{"formula": "F8 Hf1 Na2 Yb1", "sg": "I-4, No. 82", "xc": "DFT (r2SCAN)", "ΔEf [eV per atom]": -3.73}
{"formula": "Hf2S", "sg": "P63/mmc", "xc": "HSE06+D3", "ΔEf [eV per atom]": -1.14}
{"formula": "F3 Ga1 K1", "sg": "P-3m1, No. 164", "xc": "r2SCAN+rVV10", "ΔEf [eV per atom]": -2.76}
{"formula": "ThIrAs", "sg": "I41md", "xc": "DFT (PBE)", "ΔEf [eV per atom]": -1.05}